First-principles data

Within r2SCAN+rVV10, AlMeCl2 adsorbed on bare Ru(0001) (coverage 0.99 per nm², reacted: split into AlCH3Cl (on Ru) and Cl (on Ru), 1 Al-Cl bond opened) (remark: this method missed its lab check; counts from the monomer, though the vapour can be largely dimers; other products may be lower) is found to have a reactive adsorption energy E<sub>ads</sub> vs. gas-phase adsorbate (more negative = stronger binding) of -2.84 eV.